- 4H-SiC in P63mc, interstitial Fe, in its lowest form at each charge: r2SCAN (remark: not checked against measurements) (+/0) defect level above the top of the valence band 1.11 eV, pressure coefficient of ε(+1/0) − EV 2 meV/GPa, pressure coefficient of EC − ε(+1/0) 1 meV/GPa
- monoclinic Ga2O3, C-vacancy pair (C(O)–V(O)), charge +1, spin 1/2, on the O site with 3 Ga at a mean 1.91 Å and the O site with 4 Ga at a mean 2.01 Å, about Cs symmetry, nucleus: O with 4 Ga at 1.87 to 2.18 Å, 2.83 Å from the atom with the most spin, mean of 2 alike: DD-PBE0 on HSE06 geometries (remark: this charge is never the stable one; the sign means little, as η is near 1) ¹⁷O nuclear quadrupole coupling e²Qq/h 2.99 MHz
- gas-phase dissociative electron attachment e⁻ + GeF4(OMe2) → GeF3(OMe2) + F⁻: B2GP-PLYP-D3(BJ)//ωB97X-D3(BJ) (remark: not checked against measurements) thermochemical onset at 0 K 1.90 eV
- bare Ru(0001) surface, reaction HfCl4 → HfCl3* + Cl* at a full inhibitor layer of bis(dimethylamino)dimethylsilane (bound by SiMe2(NMe2)2 → SiC6H17N2* + ½ H2; 1.9 per nm²), less one molecule per cell,, 10 Pa gas pressure, 1.57 nm² cell: transition-state theory on rev-vdW-DF2//r2SCAN+rVV10 (remark: not checked against measurements; with estimated vibrations) kB T² d ln k/dT for the reaction from the adsorbed state at 250 °C 0.28 eV, base-10 logarithm of the unimolecular rate constant from the adsorbed state in s⁻¹ at 250 °C 10.4, log10 of the reverse rate constant in s⁻¹ at 250 °C 12.0, log10 of the one-way (forward) rate per site in s⁻¹ at 250 °C, with no reverse reaction 4.1
- dissociation of adsorbed CH3O into HCHO* and H* on Si-terminated C54 TiSi2(111): r2SCAN+rVV10//rev-vdW-DF2 (remark: not checked against measurements) reaction energy E_rxn, non-interacting separate adsorbates 0.40 eV
- zinc-blende AlP, Si interstitial (Si(i)), charge state +2, free-carrier scattering neglected, defect concentration 1 × 10²⁰ cm⁻³: HSE06 (partly with r2SCAN force constants) + T-matrix and Boltzmann transport (remark: the same calculation in r2SCAN missed its lab check on dopants that give free carriers; the defect's scattering is probably a little low; rough, as an atom is too loosely held to be harmonic) phonon thermal conductivity degradation (T = 300 K) 63 %, extra thermal resistivity at T = 300 K 16 m K/kW
- gaseous AuMe(PF3), name: methyl(trifluorophosphine)gold: ωB97M-V//ωB97X-D3(BJ) energy of the optimised cation relative to the vertically ionised molecule -0.38 eV
- Ti3SiC2 in P63/mmc, Al substituting for Ti (Al(Ti)), most favorable crystallographically distinct site: PBEsol on r2SCAN geometries (remark: not checked against measurements) E_sol(Al), μ_Al = E_bulk(Al), μ_Ti = E_bulk(Ti) 2.35 eV
- Li-for-Al substitution at the (10-10) 180° domain wall of wurtzite-structure AlN, IDB* (zigzag) domain wall, total defect charge q = -2, one per 93 Å² of wall area: r2SCAN+rVV10 shortest Li bond length at the most stable site at the domain wall 1.97 Å, q_Bader(Li) at the most stable domain-wall site 0.87 e, distance from Li to its nearest bonded neighbor in the preferred domain 2.01 Å, Bader atomic charge of Li in the domain where it is most stable 0.87 e
- elementary step CH3C(CH)N* + O* → CH3C(C)N* + OH* on Co(0001): optB88-vdW//rev-vdW-DF2 (remark: not checked against measurements) reaction energy E_rxn, non-interacting separate adsorbates 0.39 eV
- gas-phase reaction GeCl3(NHEt) → GeCl3(NH2) + C2H4: PBE0-D3(BJ) (remark: not checked against measurements) ΔrH(298 K) 85.0 kJ mol⁻¹, molar reaction entropy Δ_rS_m at 298 K and 1 bar 160 J/(mol K)
- a-HfO2 (6.7 OH/nm²), reaction [C6H6N]* + Hf(MeCp)2Me(OMe) → Me* + [C6H6N]Hf(MeCp)2(OMe) (Hf(MeCp)2Me(OMe) = methoxo(methyl)bis(methylcyclopentadienyl)hafnium) at a full inhibitor layer of aniline (bound by aniline + OH* → C6H6N* + H2O; 4.2 per nm²), less one molecule per cell,, 10 Pa gas pressure, 1.19 nm² cell: transition-state theory on HSE06-D3(BJ)//r2SCAN+rVV10 (remark: not checked against measurements; one patch of a glass that a learned potential made; with estimated vibrations) log10 of the site-normalised net rate (s⁻¹) at 150 °C, parallel reactions not considered -22.4, log10 of the site-normalised net rate (s⁻¹) at 250 °C, parallel reactions not considered -18.9, log10 of the site-normalised net rate (s⁻¹) at 350 °C, parallel reactions not considered -16.5
- InGaZnO4 in a low-density amorphous state at 5.53 g/cm³, O atom (neighbours Ga at 1.80 Å (which has 4 O), Zn at 1.95 Å (4 O), In at 2.08 Å (3 O); 1.72 Å from the defect) at an O vacancy (charge 0; the missing O was bonded to 3 In and 1 Ga; nearest metals In at 2.2 Å, Ga at 2.2 Å, In at 2.4 Å, In at 2.8 Å and In at 3.0 Å), smeared by 1 eV, energy axis anchored to the peak position measured for ZnO: r2SCAN with a full core hole (remark: not checked against measurements; a learned potential made the glass) oxygen K-edge photoabsorption cross section at peak 1 of 3 0.96 Mb, σ_peak (O K-edge, 2nd of 3 peaks) 1.18 Mb, O K-edge absorption cross section at the 3rd of 3 peaks 0.57 Mb
- an isolated pair of neutral N and Ni atoms, lowest electronic state found, relative to the separate atoms: scalar-relativistic PBE0 (remark: not checked against measurements) V(r = 0.4 Å) 787.0 eV, V(r = 0.45 Å) 556.3 eV, V(r = 0.5 Å) 389.9 eV, V(r = 0.6 Å) 197.5 eV, V(r = 0.7 Å) 105.3 eV, V(r = 0.8 Å) 58.64 eV
- free-standing (-111) slab of monoclinic (P21/c) ZrO2 with 3 cation layers, 4 H2O(ads) per side per cell, cell area 44 Å²: one-shot HSE06 on r2SCAN+rVV10 orbitals and geometries (remark: not checked against measurements; some molecules are loosely bound and turn easily; sensitive to the arrangement of H; the k-mesh can miss a band edge) EA (bulk band edge, higher-vacuum-level surface) 1.98 eV, bulk-referenced electron affinity (lower-vacuum-level side) 1.06 eV
- the reaction Al(N(CH3)2)* → Al* + N(CH3)2* on W(110): harmonic transition-state theory on optB88-vdW//rev-vdW-DF2 (remark: the same calculation in rev-vdW-DF2 missed its lab check on barriers) log10 kf(200 °C) in s⁻¹ 7.3, log10 kf(300 °C) in s⁻¹ 8.3, log10 kf(400 °C) in s⁻¹ 9.0, common logarithm of the rate constant of the back reaction in s⁻¹ per site, at 300 °C and unit coverages 7.4
- wurtzite GaN with La on 4.17% of the cation sites, stress-free, one quasi-random Ga46La2N48 cell: HSE06 on r2SCAN+rVV10 geometries (remark: this method missed its lab check) calculated band gap (counting any defect levels) 3.13 eV
- reaction TiCl4(g) + 5/2 [AlI3]2(g) + 7/2 H2(g) → TiAl(s) + 4 AlClI2(g) + 7 HI(g): ωB97M-V with measured sublimation enthalpies and rev-vdW-DF2's formation energy of the solid (remark: this method missed its lab check) reaction enthalpy at 298 K 7.90 eV
- beta-Si3N4 in P63/m, interstitial Ti: r2SCAN with HSE06 band edges (remark: a lower state may be missing; such peaks were too low in GaN) PL peak position for radiative electron capture by the +2 charge state 2.62 eV
- tetragonal (P42/nmc) HfO2 with Zr on 75% of the cation sites, with the dopants filling adjacent cation planes in turn, normal to the polar phase's c axis, stress-free, Zr24Hf8O64 cell: r2SCAN+rVV10 mass per unit volume 7.206 g/cc, effective IR-active phonon frequency 193 cm-1
- bixbyite In2O3, N-vacancy pair (N(O)–V(O)), ground-state structure at each charge state q: HSE06 (remark: not checked against measurements) formation energy relative to the unstrained crystal at -1.5% hydrostatic volume strain, charge +1, Fermi energy at the valence band edge 65 meV, formation energy relative to the unstrained crystal at +1.5% hydrostatic volume strain, charge +1, Fermi energy at the valence band edge -70 meV, change in defect formation energy at -2% biaxial strain in the (001) plane, most favorable orientation, charge state +1, Fermi level at the VBM 52 meV, change in defect formation energy at +2% biaxial strain in the (001) plane, most favorable orientation, charge state +1, Fermi level at the VBM -139 meV, E_form(ε = -1%) − E_form(ε = 0), uniaxial σ ∥ [110], q = +1, EF = EV, lowest-energy orientation 0 meV, E_form(ε = +1%) − E_form(ε = 0), uniaxial σ ∥ [110], q = +1, EF = EV, lowest-energy orientation -39 meV
- H2O/GaN(10-10) adsorption system with a bare substrate, coverage 1.01 per nm², reacted: split into OH (on Ga) and H (on N), 1 O-H bond opened: r2SCAN+rVV10 net Bader charge on the adsorbate's original atoms -0.29 e, adsorbate-induced shift of the vacuum level 0.29 eV
- C in Fd-3m, F on C's site, charge +2, spin 1/2, about C3v symmetry, nucleus: C with 4 C at 1.53 to 1.55 Å, 2.53 Å from the atom with the most spin, mean of 3 alike, the higher in isotropic coupling's size of 2 such: PBEsol on HSE06 geometries ¹³C isotropic hyperfine parameter a_iso 9.08 MHz, dipolar part of the ¹³C hyperfine interaction, (A∥ − A_iso)/2 0.55 MHz, net unpaired spin inside the atomic Voronoi polyhedron 0.006 electrons
- TiC in Fm-3m, Cu migration by the vacancy mechanism, on Ti's site, paired with a vacancy of Ti: RPBE on r2SCAN geometries (remark: not checked against measurements; a lower path may be missing; activation energies built on it missed their lab check) activation energy for migration in the [111] direction 3.91 eV, upper bound on the 3D migration barrier 3.91 eV, highest transition-state energy among the impurity hops, referenced to the ground-state impurity–vacancy complex 2.33 eV
- 2×1-reconstructed Si(100) slab with both atoms of every dimer singly F-terminated, Cl atom (bonded to Hf; one of 4 alike) of intact adsorbed HfCl4, areal coverage of 0.85 per square nanometer: r2SCAN ΔSCF on r2SCAN+rVV10 geometries (remark: not checked against measurements; at best metastable, as a reacted form is lower) EB(Cl 2p3/2) − EB(Cl 2p3/2, Cl bonded to Hf in HfCl4 gas) -1.13 eV, Cl 2p3/2 initial-state shift vs. Hf-bound Cl in HfCl4(g) 0.00 eV, final-state component ΔE_final of the Cl 2p3/2 shift from Cl bonded to Hf in HfCl4 gas -1.13 eV
- NiSi in Pnma: RPBE on r2SCAN geometries formation energy per atom -0.46 eV/atom [lab value: formation enthalpy -83.9 kJ/mol, or -0.435 eV/atom (298 K)]
- TiF on Al-terminated Al3Ti(110): r2SCAN+rVV10//rev-vdW-DF2 (remark: the same calculation in rev-vdW-DF2 missed its lab check) E_form (ref. Ti(s), HF(g), H2(g)) -1.92 eV
- amorphous SiO2 with 4.1 OH per nm², bis(cyclopentadienyl)ruthenium adsorbed on a full inhibitor layer of (dimethylamino)trimethylsilane (bound by SiMe3(NMe2) + H* → SiC3H9* + C2H7N; 2.8 per nm²), less one molecule per cell,, 1.45 nm² cell: optB88-vdW//r2SCAN+rVV10 (remark: not checked against measurements; one patch of a glass that a learned potential made; the slab has a lower form) E_ads of the molecule (negative = bound) -0.90 eV
- zinc-blende InAs in F-43m, Br on As's site: r2SCAN+rVV10 with HSE06 band edges (remark: this method missed its lab check) highest thermodynamically stable charge state 2 e, lowest stable charge state 0.00 e
- free-standing (110) slab of tetragonal (P42/nmc) Hf0.5Zr0.5O2 with 6 cation layers, Miller indices referred to a 3.6 × 3.6 × 5.2 Å cell, alternating Hf and Zr planes, 3 H2O adsorbed per 26 Å² cell on each surface: PBEsol on r2SCAN+rVV10 geometries (remark: not checked against measurements; some molecules are loosely bound and turn easily; sensitive to the arrangement of H) magnitude of the vacuum-level step across the film 0.31 eV
- second transition state in the aqueous cleavage of the In-O bond of In(OH)2(H2O)-OSn(OH)3 (a cluster model of an oxide of In, Ga, Zn or Sn, such as IGZO or ITO) by HF with H3O⁺, 3 further explicit waters, etchant at 1 mol/L, its parts already together, a path on which the metal first binds the new group; at this point: In-O breaks: B3LYP-D4/C-PCM In–O(leaving group) distance 3.136 Å, imaginary frequency magnitude 78 cm-1
- an adlayer of atomic O on Mo/Si-terminated tetragonal MoSi2(110), 1.25 nm² cell: rev-vdW-DF2 (remark: not checked against measurements) mean energy of formation per adsorbate from O2(g) at 0.8 per nm² -3.43 eV, mean energy of formation per adsorbate from O2(g) at 2.4 per nm² -3.36 eV, mean energy of formation per adsorbate from O2(g) at 5.6 per nm² -3.32 eV, mean energy of formation per adsorbate from O2(g) at 11.2 per nm² -3.22 eV, mean energy of formation per adsorbate from O2(g) at 13.6 per nm² -3.18 eV, mean energy of formation per adsorbate from O2(g) at 16.8 per nm² -3.13 eV